crystal & functional & magnetic moment [μB/atom] & measured \\
\hline
bcc cobalt & r2SCAN meta-GGA & 1.92 & saturation moment per atom = 1.41 μB (bcc) \\